Computed values

DFT (PBEsol) run on NH2/NH-terminated β-Si3N4(0001) (6.0 NH2 nm⁻², 6.0 NH nm⁻²), band of the Si-H stretch of SiH3 bonded to N (2 modes per cell) at the reacting site after the step N-H* + SiH3(NiPr2) → N-SiH3* + HNiPr2, 1.5 nm² cell (remark: such values missed their lab check in r2SCAN+rVV10; the product may have lower forms) finished: intensity-weighted band centre (harmonic) = 2120 1/cm